DFT results

| Formula | Space group | Case | Functional | Remark | Result |
|---|---|---|---|---|---|
| layered hexagonal (held flat) AlN with Ca on 8.33% of the cation sites and Ge on 8.33% of the cation sites | - | stress-free, one quasi-random Al40Ca4Ge4N48 cell | LDA | the same calculation in HSE06 missed its lab check | computed E_g (counting any defect levels) 2.32 eV |
| free-standing 2H-MoS2 monolayer with an adsorbed Cl atom | - | - | dielectric-dependent range-separated hybrid r2SCAN | such values missed their lab check | (+/0) charge transition level above the VBM 0.76 eV; donor ionization energy (+/0) 2.00 eV; (+1/0) charge transition level relative to the vacuum level -5.90 eV; acceptor ionization energy (0/-) 1.71 eV; (0/-) charge transition level below the CBM 1.04 eV; (0/-1) charge transition level relative to the vacuum level -4.94 eV |
| HfCp2Cl2 adsorbed on hydroxylated monoclinic ZrO2(-111), with 4.5 bridging OH per nm² | - | coverage 0.75 per nm², reacted: split into HfC10H10Cl (on O) and Cl (on Zr), 1 Hf-Cl bond opened | r2SCAN+rVV10 | not checked against measurements; other products may be lower | adsorption energy with surface reaction, referenced to the gas-phase molecule (exothermic negative) -1.87 eV |
| gaseous WCl5(PMe3) | - | name: pentachloro(trimethylphosphine)tungsten | PBE0-D3(BJ)//ωB97X-D3(BJ) | not checked against measurements | vertical IE 7.84 eV; adiabatic ionization energy 7.66 eV; vertical electron affinity (VEA) 2.74 eV; adiabatic electron affinity 3.03 eV; anion vertical electron detachment energy (VEDE) 3.29 eV |
| α-Al2O3 | - | diffusion of the Y_Al-v_Al complex, path: the lowest for long-range travel, charge -3 | PBEsol | not checked against measurements | diffusion barrier 2.35 eV |
| interstitial hydrogen in amorphous indium gallium oxide (In:Ga = 1:2) | - | charge -1, hydroxyl O bonded to In at 2.18 and 2.21 Å, next O at 1.94 Å from H | r²SCAN | a learned potential made the glass; this method's wavenumbers just missed their lab check | harmonic wavenumber of the O–H stretching mode 3612 cm⁻¹; O–H distance 0.970 Å; Bader charge of H 0.57 e |
| gas-phase dissociative electron attachment e⁻ + Ir(acac)(C4H6) → Ir(C4H6)⁻ + acac | - | acac: acetylacetonato, ligand: butadiene | ωB97M-V//ωB97X-D3(BJ) | not checked against measurements | thermodynamic threshold energy at 0 K 4.13 eV |
| CoSi2(111) without adsorbates, its outer trilayer consisting of one Co plane between two Si planes | - | surface Si atom (bonded to 3 Co and 2 Si, and to Cl and Mo of the adsorbate; 0.1 Å above the adsorbate-free surface's top heavy atom) beside reacted MoCl5 (split into Cl3Mo (on Co and Si), Cl (on Co and Si) and Cl (on Si)), coverage 0.91 × 10¹⁴ cm⁻² | RPBE ΔSCF on r2SCAN+rVV10 geometries | its lab check passed, but had no case like this; other products may be lower | Si 2p3/2 core-level binding energy (CLBE, Fermi-level reference, aligned to one measured peak) 99.74 eV; E_B(Si 2p3/2) − E_B(substrate Si 2p3/2) 0.25 eV |
| the gas-phase dissociative electron attachment e⁻ + Ni(CO)2(PMe3) → Ni(CO)2⁻ + PMe3 | - | - | B2GP-PLYP-D3(BJ)//ωB97X-D3(BJ) | not checked against measurements; the double hybrid and the other functionals disagree; spin-contaminated | thermodynamic threshold energy at 0 K 3.23 eV |
| cyclo[C(CH2CH3)(SiI)CHCHCHCH]* → cyclo[C(CH2CH3)(Si)CHCHCHCH]* + I* on Ni/Si-terminated NiSi(111) | - | - | optB88-vdW//rev-vdW-DF2 | not checked against measurements | Δ_rE for separately adsorbed species -0.62 eV |
| KNa2 | P63/mmc | r2SCAN structure | r²SCAN | a lower, magnetic state may exist | Fermi velocity averaged over the Fermi surface 7.53 ×10⁵ m/s |
| decomposition SiCl3CH3* → SiCl2CH3* + Cl* over Ni-terminated δ-Ni2Si(100), indexed with b < a < c | - | - | harmonic transition-state theory on RPBE//rev-vdW-DF2 | - | lg(k_fwd/s⁻¹) at 200 °C 5.3; lg(k_fwd/s⁻¹) at 300 °C 6.5; lg(k_fwd/s⁻¹) at 400 °C 7.4; log10 of the reverse rate constant in s⁻¹ at 300 °C, per site at unit coverages 0.7; log10 of the reactive sticking coefficient at 300 °C -10.3 |
| gas-phase dissociative electron attachment e⁻ + SiMeI2 → SiMeI + I⁻ | - | - | B2GP-PLYP-D3(BJ)//ωB97X-D3(BJ) | not checked against measurements | thermodynamic threshold energy at 0 K -0.90 eV |
| gas-phase ligand-exchange reaction NbCl5 + Al(C2H5)3 → Nb(C2H5)Cl4 + Al(C2H5)2Cl | - | - | CCSD(T)//ωB97X-D3(BJ) | not checked against measurements | 298 K reaction enthalpy -75.9 kJ/mol |
| interstitial oxygen in amorphous indium zinc oxide (In:Zn = 5:1) | - | peroxide-type site, coordination in charge state 0: O_a (Zn 1.95 Å, In 2.36 Å), O_b (Zn 2.12 Å, In 2.15 Å), Fermi level: CBM, reference: ½O2 | r²SCAN | a learned potential made the glass; not checked against measurements, and a related check on crystals missed; a single hole may be bound too weakly; one site in one model | formation energy in charge state -1 0.26 eV |
| Σ9 (221)[1-10] symmetric tilt grain boundary in rock-salt MgO | - | - | r²SCAN | - | r_min(Mg–Mg) 2.77 Å; shortest Mg-O distance 1.93 Å; r_min(O–O) 2.79 Å |